Q: What does ωB97X-D3(BJ) give for the transition state of the gas-phase ligand exchange ScCl3 + SiF4 → ScCl2F + SiClF3 (singlet path)?
A: The interatomic distance R(Sc-Cl) of the cleaving bond is 2.43 Å, the bond order (Mayer) of the Sc–Cl bond undergoing cleavage is 0.62, the interatomic distance R(Si-F) of the cleaving bond is 1.76 Å, the bond order (Mayer) of the Si–F bond undergoing cleavage is 0.70, the Sc-F distance (forming bond) is 2.04 Å and the forming-bond Sc-F Mayer BO is 0.35.

Task: estimate the ωB97X-D3(BJ) result for the bimolecular gas-phase exchange ScHCl2 + AlH3 → ScH2Cl + AlH2Cl.
Answer: length of the first reactant's scandium–chlorine bond undergoing reaction 2.28 Å, Mayer bond order (MBO) of the reactive Sc–Cl bond in the first reactant 1.05, q_Hirshfeld(Sc) in the first reactant 0.71 e, length of the aluminum–hydrogen bond that reacts in the second reactant 1.59 Å, Mayer bond order in reactant 2 of the Al–H bond involved in the reaction 0.95 and charge on the aluminum centre in the second reactant by Hirshfeld partitioning 0.49 e